Al1 Mo1 N2 (P-3m1, no. 164), at 6 GPa
functional: DFT (PBEsol)
electronic density of states near the Fermi level (within about 0.2 eV): 0.270 states/eV per atom
average Fermi velocity: 6.673 10⁵ m/s

body-centered cubic molybdenum
functional: DFT (PBE)
electronic density of states near the Fermi level (within about 0.2 eV): 0.632 states/eV per atom
average Fermi velocity: 7.749 10⁵ m/s
Hill shear modulus: 117.4 GPa
Young's modulus (Voigt–Reuss–Hill average): 306.3 GPa
stiffness matrix element C11: 460.9 GPa
stiffness matrix element C12: 160.7 GPa
experimental value: shear modulus 126 GPa (polycrystal, 293 K), Young's modulus 324 GPa (bcc), C11 465 GPa (bcc, single crystal), C12 176 GPa (bcc, single crystal, 298 K)

SnBi2P2I2 (R3m), at 6 GPa
functional: rev-vdW-DF2
electronic density of states near the Fermi level (within about 0.2 eV): 0.473 states/eV per atom

Mo1 Ru1 (P3m1, no. 156)
functional: DFT (PBEsol)
electronic density of states near the Fermi level (within about 0.2 eV): 0.902 states/eV per atom

MoO2 (I41/amd)
functional: r2SCAN+D3(BJ)
electronic density of states near the Fermi level (within about 0.2 eV): 0.309 states/eV per atom
spin polarization ratio near the Fermi energy: 95.14 %
maximum local spin moment: 1.849 μ_B
total energy with respect to the Fd-3m structure: -234.2 meV/atom

FeB-type HfSi (Pnma)
functional: rev-vdW-DF2
electronic density of states near the Fermi level (within about 0.2 eV): 0.231 states/eV per atom

Nb1 O4 Ti1 (Cmmm, no. 65)
functional: WC
electronic density of states near the Fermi level (within about 0.2 eV): 0.556 states/eV per atom

WSi2 (Fm-3m)
functional: DFT-LDA
electronic density of states near the Fermi level (within about 0.2 eV): 0.732 states/eV per atom
total energy with respect to the P6222 structure: 837.0 meV/atom

ordered W0.5Mo0.5PCl (P-6m2, no. 187)
functional: rev-vdW-DF2
electronic density of states near the Fermi level (within about 0.2 eV): 0.703 states/eV per atom

B2 ruthenium monoaluminide (Pm-3m, no. 221)
functional: DFT (PBEsol)
electronic density of states near the Fermi level (within about 0.2 eV): 0.790 states/eV per atom
average Fermi velocity: 5.588 10⁵ m/s

As1 I1 Li4 (I4/mmm, no. 139)
functional: DFT-LDA
electronic density of states near the Fermi level (within about 0.2 eV): 0.103 states/eV per atom

Ge2 Pt5 Ru1 Si1 (Pm, no. 6), +1% biaxial strain in the (100) plane
functional: r2SCAN meta-GGA
electronic density of states near the Fermi level (within about 0.2 eV): 0.487 states/eV per atom

Ge6 Ta2 W1 (C222, no. 21)
functional: RPBE
electronic density of states near the Fermi level (within about 0.2 eV): 0.319 states/eV per atom

S1 Se1 Ti1 (P2/m, no. 10)
functional: PBE+D3(BJ)
remark: doubtful
electronic density of states near the Fermi level (within about 0.2 eV): 0.243 states/eV per atom

hexagonal close-packed tantalum metal
functional: revTPSS
electronic density of states near the Fermi level (within about 0.2 eV): 1.238 states/eV per atom
average Fermi velocity: 4.951 10⁵ m/s

Mo1 S1 Se3 Sn1 (P3m1, no. 156)
functional: rev-vdW-DF2
electronic density of states near the Fermi level (within about 0.2 eV): 0.394 states/eV per atom